Computed values

Ba/Hf co-doped SrTiO3 perovskite (6 Ba replacing Sr and 6 Hf replacing Ti per 8 f.u.), single special quasi-random structure, zero-stress relaxed, space group Cm (No. 8), pseudocubic axes with a ≤ b ≤ c, monodomain, 0 K, constant-strain conditions
functional: r2SCAN+rVV10 with PBEsol's Born charges and ε∞
remark: this method missed its lab check; the cell is polar, so this may be a frozen ferroelectric's response; omits the quantum motion that keeps real SrTiO3 non-polar
smallest eigenvalue of the static dielectric tensor: 34.4
second-largest principal static dielectric constant: 56.0
maximum principal static relative permittivity: 59.5

Bi/Sc co-doped BaTiO3 perovskite (2 Bi replacing Ba and 2 Sc replacing Ti per 8 f.u.), single special quasi-random structure, zero-stress relaxed, space group Cm (No. 8), pseudocubic axes with a ≤ b ≤ c, monodomain, 0 K, constant-strain conditions
functional: DFT (PBEsol)
remark: the same calculation in r2SCAN+rVV10 missed its lab check; the cell is polar, so this may be a frozen ferroelectric's response
smallest eigenvalue of the static dielectric tensor: 21.6
second-largest principal static dielectric constant: 50.9
maximum principal static relative permittivity: 94.2

SrTiO3 (perovskite, 8 f.u. cell, 1 Pb in place of Sr), stress-free, space group R3, pseudocubic axes a ≤ b ≤ c, single domain at 0 K and fixed strain
functional: DFT (PBEsol)
remark: the same calculation in r2SCAN+rVV10 missed its lab check; a very soft mode makes the permittivity uncertain along one axis; the cell is polar, so this may be a frozen ferroelectric's response; omits the quantum motion that keeps real SrTiO3 non-polar
smallest eigenvalue of the static dielectric tensor: 102
second-largest principal static dielectric constant: 215
maximum principal static relative permittivity: 215

rutile TiO2 codoped with 1 Pb_Ti and 2 F_O per 16 f.u., minimum-energy configuration among those tried, relaxed to σ = 0, SG C2, ideal rutile axes a ≤ b, one domain, 0 K, constant strain
functional: DFT (PBEsol)
remark: the same calculation in r2SCAN+rVV10 missed its lab check; the rutile cell can't hold a distortion that may lower it; a very soft mode makes the permittivity uncertain along one axis; the cell is polar, so this may be a frozen ferroelectric's response; the gap is narrow, which makes responses unsure; undoped rutile TiO2 comes out much too soft
smallest eigenvalue of the static dielectric tensor: 60.7
second-largest principal static dielectric constant: 263
maximum principal static relative permittivity: 364

periodic (001) heterostructure of alternating BaTiO3 and BaZrO3 perovskite layers, 1 and 1 cation planes in turn, stress-free, space group Amm2, pseudocubic axes a ≤ b, single domain at 0 K and fixed strain
functional: r2SCAN+rVV10 with PBEsol's Born charges and ε∞
remark: this method missed its lab check; the cell is polar, so this may be a frozen ferroelectric's response
smallest eigenvalue of the static dielectric tensor: 27.1
second-largest principal static dielectric constant: 33.2
maximum principal static relative permittivity: 54.1

perovskite (SrZrO3)_8 cell with 1 H inserted interstitially and Al occupying 1 of the Zr positions, lowest-energy config. found, stress = 0, SG P1, pseudocubic a ≤ b ≤ c, single domain, 0 K, const. strain
functional: r2SCAN+rVV10 with PBEsol's Born charges and ε∞
remark: this method missed its lab check; the cell is polar, so this may be a frozen ferroelectric's response
smallest eigenvalue of the static dielectric tensor: 26.4
second-largest principal static dielectric constant: 30.6
maximum principal static relative permittivity: 50.1

periodic (110) heterostructure of alternating SrTiO3 and SrHfO3 perovskite layers, 3:1 cation-plane layering, stress-free cell, P21 symmetry, pc axes with a ≤ b, single domain at 0 K under fixed strain
functional: DFT-LDA
remark: the same calculation in r2SCAN+rVV10 missed its lab check; the cell is polar, so this may be a frozen ferroelectric's response; omits the quantum motion that keeps real SrTiO3 non-polar
smallest eigenvalue of the static dielectric tensor: 56.1
second-largest principal static dielectric constant: 73.6
maximum principal static relative permittivity: 109

(Ga, Ta) co-doped SrZrO3 perovskite (1 Ga and 1 Ta on Zr sites per 8 f.u.), lowest-energy arrangement found, stress-free, space group P-1, pseudocubic axes with a ≤ b ≤ c, single domain at 0 K, clamped strain
functional: r2SCAN+rVV10 with PBEsol's Born charges and ε∞
remark: this method missed its lab check
smallest eigenvalue of the static dielectric tensor: 30.6
second-largest principal static dielectric constant: 36.0
maximum principal static relative permittivity: 51.0

Sr/Zr co-doped BaTiO3 perovskite (1 Sr replacing Ba and 1 Zr replacing Ti per 8 f.u.), one SQS supercell relaxed to zero stress, R3m symmetry, a_pc ≤ b_pc ≤ c_pc, monodomain, fixed-strain response at T = 0 K
functional: DFT-LDA
remark: the same calculation in r2SCAN+rVV10 missed its lab check; the cell is polar, so this may be a frozen ferroelectric's response
smallest eigenvalue of the static dielectric tensor: 42.8
second-largest principal static dielectric constant: 68.6
maximum principal static relative permittivity: 68.6

K-doped perovskite SrZrO3 with 1 V_O (2 K_Sr per 8 f.u.), minimum-energy configuration among those sampled, fully optimized, Pm symmetry, a ≤ b ≤ c in pseudocubic notation, monodomain, clamped-cell response at 0 K
functional: DFT-LDA
remark: the same calculation in r2SCAN+rVV10 missed its lab check; the cell is polar, so this may be a frozen ferroelectric's response
smallest eigenvalue of the static dielectric tensor: 28.3
second-largest principal static dielectric constant: 30.8
maximum principal static relative permittivity: 34.2

Na/F co-doped BaZrO3 perovskite (1 Na replacing Ba and 1 F replacing O per 8 f.u.), putative ground state (lowest found), stress-free, Amm2, pseudocubic a ≤ b ≤ c, single domain at 0 K, constant-strain (clamped) response
functional: DFT-LDA
remark: the same calculation in r2SCAN+rVV10 missed its lab check; a very soft mode makes the permittivity uncertain along one axis; its symmetry isn't settled
smallest eigenvalue of the static dielectric tensor: 48.8
second-largest principal static dielectric constant: 53.1
lower bound on the highest principal static permittivity: 72

perovskite SrZrO3 with 4 Hf for Zr in 8 formula units, one quasi-random cell, stress-free, space group P-1, pseudocubic axes a ≤ b ≤ c, single domain at 0 K and fixed strain
functional: r2SCAN+rVV10 with PBEsol's Born charges and ε∞
remark: this method missed its lab check
smallest eigenvalue of the static dielectric tensor: 28.2
second-largest principal static dielectric constant: 31.8
maximum principal static relative permittivity: 32.0

anatase-phase TiO2/ZrO2 superlattice with (001) interfaces, 2/1 SL, zero-stress cell, C2/c, axes of ideal anatase ordered a ≤ b, single domain at 0 K, mechanically clamped
functional: DFT (PBEsol)
remark: the same calculation in r2SCAN+rVV10 missed its lab check
smallest eigenvalue of the static dielectric tensor: 20.5
second-largest principal static dielectric constant: 47.4
maximum principal static relative permittivity: 53.5

Sr4Ti3O10 in the Ruddlesden-Popper structure with lanthanum and sodium dopants on strontium sites (1 La and 1 Na in 2 formula units), most stable ordering found, relaxed to zero stress, space group P1, a ≤ b in the undistorted Ruddlesden-Popper cell, single domain at 0 K, clamped lattice
functional: DFT-LDA
remark: the same calculation in r2SCAN+rVV10 missed its lab check; the Ruddlesden-Popper cell can't hold tilts that may lower it; the cell is polar, so this may be a frozen ferroelectric's response
smallest eigenvalue of the static dielectric tensor: 26.0
second-largest principal static dielectric constant: 108
maximum principal static relative permittivity: 130

rutile TiO2 with 1 B for Ti and 1 interstitial H in 16 formula units, lowest arrangement found, stress-free, space group P1, the ideal rutile cell's axes a ≤ b, single domain at 0 K and fixed strain
functional: r2SCAN+rVV10 with PBEsol's Born charges and ε∞
remark: this method missed its lab check; the rutile cell can't hold a distortion that may lower it; the cell is polar, so this may be a frozen ferroelectric's response; undoped rutile TiO2 comes out much too soft
smallest eigenvalue of the static dielectric tensor: 111
second-largest principal static dielectric constant: 133
maximum principal static relative permittivity: 175

Zn/La co-doped BaTiO3 perovskite (1 Zn replacing Ti and 2 La replacing Ba per 8 f.u.), lowest-energy ordering found, stress-free Cm structure, pseudocubic setting with a ≤ b ≤ c, clamped single-domain response at 0 K
functional: r2SCAN+rVV10 with PBEsol's Born charges and ε∞
remark: this method missed its lab check; the cell is polar, so this may be a frozen ferroelectric's response
smallest eigenvalue of the static dielectric tensor: 39.4
second-largest principal static dielectric constant: 61.6
maximum principal static relative permittivity: 278

RP-structured Ba4Ti3O10, (001) film at 0% biaxial strain, space group Fmm2, the ideal Ruddlesden-Popper cell's axes a ≤ b, single domain at 0 K and fixed strain
functional: r2SCAN+rVV10 with PBEsol's Born charges and ε∞
remark: this method missed its lab check; the cell is polar, so this may be a frozen ferroelectric's response
smallest eigenvalue of the static dielectric tensor: 37.6
second-largest principal static dielectric constant: 38.0
maximum principal static relative permittivity: 61.6